DFT results

| compound | system | method | remark | result |
|---|---|---|---|---|
| methylated amorphous SiO2 (a model of SiOCH), with 2.8 Si-CH3 and 1.4 OH per nm² | reaction MoF6 → MoF5* + F* (opening one of the surface's Si-O bonds), 1.45 nm² cell, gas at 10 Pa | transition-state theory on optB88-vdW//r2SCAN+rVV10 | r2SCAN+rVV10 missed its lab check on sticking probabilities; one patch of a glass that a learned potential made; the product can fall back, so it assumes a further step that takes 1 s; the slab may have a lower form; with estimated vibrations | log10 of the net rate per site in s⁻¹ at 150 °C, for this reaction in the absence of competing ones -6.8; log10 of the net rate per site in s⁻¹ at 250 °C, for this reaction in the absence of competing ones -7.3; log10 of the net rate per site in s⁻¹ at 350 °C, for this reaction in the absence of competing ones -8.3; log10 of the net rate per site in s⁻¹ at 450 °C, for this reaction in the absence of competing ones -9.1 |
| amorphous Si3N4 with 4.3 NH2 and 4.3 NH per nm² | reaction RuCpEt(CO)2 → Ru(C5H5)Et(CO)* + CO (RuCpEt(CO)2 = dicarbonyl(cyclopentadienyl)(ethyl)ruthenium), 1.16 nm² cell, gas at 10 Pa | transition-state theory on r2SCAN+rVV10 | this method missed its lab check on sticking probabilities; an approximate top, which may be no true saddle; its edge-sharing tetrahedra may be unusually reactive; one patch of a glass that a learned potential made; the slab has a lower form; with estimated vibrations | log10 of the net rate per site in s⁻¹ at 150 °C, for this reaction in the absence of competing ones -17.8; log10 of the net rate per site in s⁻¹ at 250 °C, for this reaction in the absence of competing ones -14.5; log10 of the net rate per site in s⁻¹ at 350 °C, for this reaction in the absence of competing ones -12.2; log10 of the net rate per site in s⁻¹ at 450 °C, for this reaction in the absence of competing ones -10.6 |
| clean Ru(0001) surface | reaction [C4H9S]* + Hf(NO3)4 → NO3* + [C4H9S]Hf(NO3)3 at a full inhibitor layer of butanethiol (bound by BuSH → C4H9S* + ½ H2; 5.7 per nm²), less one molecule per cell,, cell footprint 1.57 nm², gas pressure set to 10 Pa | transition-state theory on rev-vdW-DF2//r2SCAN+rVV10 | not checked against measurements; from a constrained structure, not a true saddle; the adsorbed precursor is ionized, so this holds only at about one per cell; the top may be a constrained point on the way into the layer; with estimated vibrations | log10 of the net rate per site in s⁻¹ at 150 °C, for this reaction in the absence of competing ones -16.5; log10 of the net rate per site in s⁻¹ at 250 °C, for this reaction in the absence of competing ones -12.4; log10 of the net rate per site in s⁻¹ at 350 °C, for this reaction in the absence of competing ones -9.6 |